Compound, System, Method, Remark, Result
H-passivated Si(110), "reaction Si2H6(g) + H* → Si2H5* + H2(g) (exchange with a surface group; the molecule's Si atom gives one of its own H atoms to the leaving group, and takes the surface's) at a surface Si atom, A = 1.25 nm² per surface cell", transition-state theory on rev-vdW-DF2//r2SCAN+rVV10, not checked against measurements, "log10 r (r in s⁻¹ per free site), from the gas phase at 1 Torr and 400 °C -9.5; log10 r (r in s⁻¹ per free site), from the gas phase at 1 Torr and 600 °C -6.4; log10 r (r in s⁻¹ per free site), from the gas phase at 1 Torr and 800 °C -4.3; log10 r (r in s⁻¹ per free site), from the gas phase at 1 Torr and 1000 °C -2.9; log10 k (s⁻¹) for barrier crossing from the adsorbed state, 400 °C -1.3"
α-quartz SiO2(0001) with 9.7 geminal silanols per nm², "etch step (*O)2SiF(OH) + HCl(g) → (*O)2SiClF + H2O(g) (HCl replacing OH), 1.44 nm² cell", transition-state theory on rev-vdW-DF2//r2SCAN+rVV10, r2SCAN+rVV10 missed its lab check on barriers, log₁₀ of the barrier-crossing rate (s⁻¹ per free site) from the gas phase at 25 °C and 1 Torr -14.1; log₁₀ of the barrier-crossing rate (s⁻¹ per free site) from the gas phase at 250 °C and 1 Torr -7.3; log₁₀ of the barrier-crossing rate (s⁻¹ per free site) from the gas phase at 600 °C and 1 Torr -3.6; log₁₀ of the surface reaction rate constant k (s⁻¹) from the adsorbed state at 25 °C -8.6; log₁₀ of the surface reaction rate constant k (s⁻¹) from the adsorbed state at 250 °C 0.0; log₁₀ of the surface reaction rate constant k (s⁻¹) from the adsorbed state at 600 °C 4.6